Crystal; Symmetry; expt.; Functional; Result
Tl4TiS4; P21/c; -; r2SCAN+rVV10; "density 6.59 g/cm³; energy above the convex hull of competing phases -25 meV atom⁻¹; cohesion energy 3.79 eV/atom"
Cs2YNi4Ge4; I4/mmm; -; r2SCAN+rVV10; "density 5.30 g/cm³; energy above the convex hull of competing phases 99 meV atom⁻¹; cohesion energy 4.19 eV/atom; DOS at the Fermi level 0.77 per eV per atom"
Mn4Rh3Te4; P-43m; -; r2SCAN; "density 7.68 g/cm³; energy above the convex hull of competing phases 63 meV atom⁻¹; cohesion energy 3.92 eV/atom; DOS at the Fermi level 0.39 per eV per atom"
GeTeS; P21/c; GeTeS (α): density = 5.1 g/cm³; r2SCAN+rVV10; "density 4.32 g/cm³; energy above the convex hull of competing phases 42 meV atom⁻¹; cohesion energy 3.39 eV/atom"